DFT results

Formula & Symmetry & Functional & Remark & Mixing energy relative to In3N2 and Hf3N2 in the R-3m structure [meV atom⁻¹] \\
\hline
InHf2N2 & P2/m & optB86b-vdW & doubtful: it includes the strain energy of another functional's geometry & -167.5 \\